Calculated properties

Formula & System & Method & Remark & Breaking Si-Cl bond distance at the TS [Å] & ν‡ (magnitude of the imaginary frequency, fixed slab) [cm⁻¹] & net Bader charge of the adsorbate at the transition state [e] & ZPE correction to the forward barrier [eV] \\
\hline
dissociation SiHCl3* → SiHCl2* + Cl* on the Ni-terminated δ-Ni2Si(100) surface (axis setting b < a < c) precovered with 22.9 Ni atoms per nm² & 1.05 nm² cell & rev-vdW-DF2 & the saddle is mainly another motion than the bond's breaking & 2.08 & 87 & -0.07 & 0.00 \\
formation of SiCl2SiCl3* and Cl* from Si2Cl6* on the Ni/Si-terminated NiSi(111) slab with CO preadsorbed at a surface density of 6.9 nm⁻² & 1.16 nm² cell & rev-vdW-DF2 & the surface itself rearranges; the barrier may be too low, as DFT didn't follow the whole path & 3.17 & 16 & -0.60 & -0.04 \\